{"formula": "R-3m MoB2(10-14) on P63/mmc Os(10-10)", "xc": "r²SCAN+rVV10", "work of separation [J/m²]": 4.80, "shortest distance across [Å]": 2.18, "contact potential [eV]": -0.38}